DFT results

r2SCAN meta-GGA predicts that AuNNb₂ [#63] has a magnetic moment of 0.0 Bohr magnetons per atom.

DFT-LDA gives a (112)-oriented AlNi₅P surface [#123] (spin polarisation off) a work function of 5.2 eV.

HSE06, as a correction to r²SCAN+rVV10 gives a (001)-oriented Cd₄ClHS₄ surface [#11] an ionisation energy (IE) of the most stable crystal face calculated with HSE06 of 6.67 eV and an electron affinity (EA) from the HSE06 hybrid functional of 4.06 eV.

r2SCAN meta-GGA predicts that C₃Pt₂Ti₄ [#166] has a formation energy of -0.9 eV/atom.

r2SCAN meta-GGA gives N₁₀Pb₂S₃Sc₁₄ [#187] a mean atomic volume of 14 Å3/atom.

r²SCAN+rVV10 gives ZnGa4As4Te [P-3m1] a magnetic moment of 0.0 Bohr magnetons per atom.

r2SCAN meta-GGA gives Ge₃O₈Sn [#113] a formation energy of -1.8 eV/atom.

r²SCAN+rVV10 predicts that CsPtRb [#194] has a density of 6.71 g/cm³, an E_compound − E_competing phases of 87 meV atom⁻¹ and a cohesive energy of 2.61 eV/atom.

r2SCAN meta-GGA predicts that the (111) surface of ThZrSb [P4/nmm] has a work function of 3.6 eV.

HSE06 hybrid DFT gives AgF₈Ta [#2] a calculated band-gap energy of 1.8 eV.

r²SCANh gives Be₈Mg₇S₁₆Tl [#81] a calculated energy gap including spin-orbit interaction of 1.31 eV, a density of 2.70 g/cm³ and an E_compound − E_competing phases of 93 meV atom⁻¹.

r²SCAN+rVV10 predicts that ZnSiF6 [R-3] has a formation energy of -3.2 eV/atom.

RPA, on RPBE's structures gives a (001)-oriented Hf₄N₈NbSc₃ surface [#123] (sites: 2) a RPA adsorption energy of CO of -1.14 eV.

r2SCAN meta-GGA gives nickel(II) aluminate [#74] a highest magnetic moment on any atom of 1.63 μ_B, a μ_0M of 0.00 T and an E(lowest non-FM order) − E(FM) of -10 meV per magnetic atom.

HSE06 hybrid DFT gives B₅CaF₃O₇ [#36] a calculated band-gap energy of 8.8 eV.

r2SCAN meta-GGA gives a (21̄1̄6)-oriented LuMg₂O₆Sb surface [#148] an ionisation energy of 5.5 eV.